Computed values

1. KAgPtF6 (P312, no. 149): PBEsol lowest optical phonon at the zone centre (negative if imaginary) 22.11 cm⁻¹, mean electronic relative permittivity 2.550, long-wavelength refractive index (mean over directions) 1.597, birefringence (extraordinary less ordinary index) -0.202
2. Ba2Ti2SnO8 (C2/m): SevenNet-0 (machine-learned potential) lowest optical phonon at the zone centre (negative if imaginary) -79.72 cm⁻¹
3. HfFeBC (P4/nmm, no. 129): PET-OMat-S (machine-learned potential) (remark: not the ground state) lowest optical phonon at the zone centre (negative if imaginary) 114.8 cm⁻¹
4. PtNi2Ge4 (R-3m, no. 166): HSE06 lowest optical phonon at the zone centre (negative if imaginary) 63.16 cm⁻¹
5. CoPtNi6Si8 (Pm, no. 6): PET-OMat-S (machine-learned potential) lowest optical phonon at the zone centre (negative if imaginary) 91.65 cm⁻¹
6. MgTiH6 (R-3, no. 148): WC lowest optical phonon at the zone centre (negative if imaginary) -1213 cm⁻¹
7. Ga6Se3S2 (R-3m, no. 166): PET-OMat-S (machine-learned potential) lowest optical phonon at the zone centre (negative if imaginary) 30.89 cm⁻¹
8. Sr2CoO2ClI (I4mm, no. 107): PET-OMat-S (machine-learned potential) lowest optical phonon at the zone centre (negative if imaginary) 57.02 cm⁻¹